Task: estimate the GGA-PBE result for rhombohedral InAlN₂ (R3m).
Answer: density 5.311 g/cm³, mean distance to the nearest neighbour 1.987 Å, lattice constant a 3.332 Å, lattice constant c 33.13 Å and mean distance from the Al site to its 4 nearest neighbours 1.977 Å

Q: What does GGA-PBE give for tetragonal KAgIn₂Se₄ (I4̄) (at p = 8 GPa)?
A: The density is 5.991 g/cm³, the mean distance to the nearest neighbour is 2.629 Å, the shortest distance from K to its first shell of neighbours is 3.107 Å, the longest distance from K to its first shell of neighbours is 3.107 Å and the change in volume is -25.43 %.

Q: What does PBE+D3(BJ) give for trigonal ZrSSe (P3m1)?
A: The density is 4.848 g/cm³, the mean distance to the nearest neighbour is 2.598 Å, the lattice constant a is 3.687 Å, the lattice constant c is 5.884 Å and the mean distance from the Zr site to its 6 nearest neighbours is 2.622 Å.

Q: What does r²SCAN give for defect chalcopyrite zinc gallium selenide?
A: The density is 5.106 g/cm³, the mean distance to the nearest neighbour is 2.428 Å, the lattice constant a is 5.566 Å, the lattice constant c is 10.93 Å and the mean distance from the Zn site to its 4 nearest neighbours is 2.466 Å.
Experimentally, ZnGa2Se4 (I-4) has a density of 5.21 g/cm³ (defect chalcopyrite, structure uncertain) and a = 5.496, c = 10.99 Å (defect chalcopyrite, 298 K, structure assignment uncertain).

Q: What does GGA-PBEsol give for monoclinic Sn₄SeSTe₂ (P2/m)?
A: The density is 6.265 g/cm³, the mean distance to the nearest neighbour is 2.976 Å, the lattice constant a is 7.399 Å, the lattice constant b is 4.297 Å, the lattice constant c is 7.444 Å and the β of the conventional cell is 109.6 °.

Task: estimate the r²SCAN result for monoclinic Sc₂GaAlO₆ (Cm).
Answer: density 4.259 g/cm³, mean distance to the nearest neighbour 1.897 Å, lattice constant a 12.11 Å, lattice constant b 3.159 Å, lattice constant c 5.784 Å and β of the conventional cell 95.08 °

Task: estimate the GGA-PBE result for hcp nickel.
Answer: density 8.923 g/cm³, mean distance to the nearest neighbour 2.485 Å, lattice constant a 2.485 Å, lattice constant c 4.085 Å and mean distance from the Ni site to its 12 nearest neighbours 2.490 Å
As measured, it has a = 2.495, c = 4.048 Å (hcp, 298 K). As measured, Ni (fcc, Fm-3m) has a density of 8.9 g/cm³ (298 K).

Q: What does GGA-PBE give for CoNiAl2 (P4/mmm)?
A: The density is 5.984 g/cm³, the mean distance to the nearest neighbour is 2.484 Å, the lattice constant a is 2.894 Å, the lattice constant c is 5.684 Å and the mean distance from the Ni site to its 14 nearest neighbours is 2.665 Å.